Simulation summary

We ran r²SCAN+rVV10 on one Xe atom in hydrogenated amorphous silicon carbonitride (SiCN:H) with 39% H (modelled as Si36N22C28H54) (at one cell's bottleneck, in a ring of 12 Si, 5 C and 7 N atoms, centred 1.47 Å from the nearest atom of the undisturbed glass, closest contact Xe to H 2.54 Å, at the transition state) (remark: the glass is a bond-switching model) and found that its Bader charge of Xe is 0.04 e, its largest displacement of an atom of the glass is 1.54 Å and its strain energy of the glass is 1.92 eV.